Q: What does PET-MAD-S 1.6 (machine-learned potential) give for Ag_Ir in monoclinic Ir2Mg2Si in C2/m (sublattice concentration 1/12)?
A: The substitution energy is 1.6 eV.

Task: estimate the HISS result for Gd2CuPtAl8Ge4 in C2/m (remark: doubtful: it includes the strain energy of another functional's geometry).
Answer: formation energy referenced to the R-3m phases of GdPtAl4Ge2 and GdCuAl4Ge2 -5.324 meV/atom

Q: What does LDA give for Nb_Ti in MAX-phase GaTi2N (sublattice concentration 1/16)?
A: The D(E) averaged from about 0.4 eV below to about 0.4 eV above EF is 0.437 states/eV per atom.

Task: estimate the optPBE-vdW result for a 2D sheet of VHfS2Se2.
Answer: D(E) averaged from about 0.4 eV below to about 0.4 eV above EF 0.490 states/eV per atom, degree of spin polarisation around EF 67.07 % and maximum site-projected spin moment 1.109 μ_B

Task: estimate the HSE12s result for orthorhombic InMo3Cr2V6 in Immm (remark: doubtful: it includes the strain energy of another functional's geometry).
Answer: formation energy referenced to the Immm phases of V6Cr5In and V6Mo5In 31.52 meV/atom

Task: estimate the PBEsol result for the (11-20) surface of rhombohedral BiAlS2 in R-3m (10.5-Å-thick slab).
Answer: surface energy γ 0.5 J m-2

Task: estimate the r2SCAN result for the (010) surface of orthorhombic RhSc3 in Pnma (12.6-Å-thick slab).
Answer: mean nearest-neighbour distance 2.595 Å, slab thickness d between the centres of the outermost atoms 11.49 Å and shortest nearest-neighbor distance 2.535 Å

Task: estimate the PBEsol result for cubic CoRbKF6 in F-43m.
Answer: net spin moment 0.1 μB per atom

Q: What does LDA give for the (11-20) surface of Co5Pd3 in P3m1 (6.5 Å film)?
A: The net spin moment is 1.2 μB per atom.

Task: estimate the SevenNet-0 (machine-learned potential) result for rhombohedral AuBaO2 in R-3m (remark: doubtful: it relaxed to a cell whose proportions differ from the given one's by over 8%).
Answer: compression modulus 38 GPa

Task: estimate the r2SCAN+SOC result for the (101) surface of tetragonal CoCeSb2 in P4/nmm (7.8-Å-thick slab).
Answer: theoretical bandgap energy 0.0 eV

Task: estimate the PBEsol result for Mg_Sn in rhombohedral ordered Sn0.2Ge0.2Si0.6 in R-3m (sublattice concentration 1/6) (remark: doubtful: it relaxed to a cell whose proportions differ from the given one's by over 8%).
Answer: D(E) averaged from about 0.4 eV below to about 0.4 eV above EF 0.160 states/eV per atom

Q: What does HSE06 give for trigonal Mo2AlTlO8 in P-3m1?
A: The theoretical Eg (direct) is 5.335 eV.

Task: estimate the OFR2 result for orthorhombic Mg2BaO3 in Immm.
Answer: theoretical bandgap energy 3.3 eV

Q: What does rVV10 give for neutral Xe_i in monoclinic I in P2/c (simulation box of 32 atoms)?
A: The max. displacement of host atoms is 3.032 Å.

Q: What does PBEsol+U give for Sn substituting for Nb in SrAlNbO5 in C2/c (1 in 4)?
A: The total spin magnetic moment of the cell is 0.997 μ_B and the maximum site-projected spin moment is 0.120 μ_B.

Q: What does PBEsol give for a neutral F interstitial in CsHgBiF6 in P312 (27-atom cell)?
A: The total spin magnetic moment of the cell is 1 μ_B and the maximum site-projected spin moment is 0.141 μ_B.

Q: What does BEEF-vdW give for the (101) surface of tetragonal AlCoFe4 in P4/mmm (10.7-Å-thick slab)?
A: The net spin moment is 1.9 μB per atom.

Q: What does r2SCAN+D3(BJ)+SOC give for trigonal LuLiSTe in P3m1?
A: The electron band mass is 0.74 m₀.

Task: estimate the MACE-MPA-0 (machine-learned potential) result for Bi_As in monoclinic PtBaAs2O8 in C2/m (sublattice concentration 1/6).
Answer: substitution energy 2.5 eV

Experimentally, undoped CdSiP2 (chalcopyrite, I-42d) has a band gap of 2.2 eV (298 K).
Q: What does LDA give for Br substituting for P in CdSiP2 in I-42d (1 in 16)?
A: The theoretical width of the largest electronic gap close to EF is 0.807 eV and the theoretical highest occupied to lowest unoccupied eigenvalue gap is 0.290 eV.

Q: What does PBEsol+DMFT give for Y2CoS in P21/m?
A: The largest paramagnetic-state d-shell local moment at long times is 0.318 μ_B, the maximum short-time (τ = 0) d-shell moment is 1.477 μ_B and the m*/m_band is 1.409.

Q: What does HSE06 give for Sc_Ca in a sheet of CaS2O6 (sublattice concentration 1/4)?
A: The ionisation energy is 3.9 eV.

Q: What does PBEsol give for neutral Cl_i in trigonal RhNiKCl6 in P312 (simulation box of 27 atoms)?
A: The total spin magnetic moment of the cell is 6.998 μ_B and the maximum site-projected spin moment is 1.420 μ_B.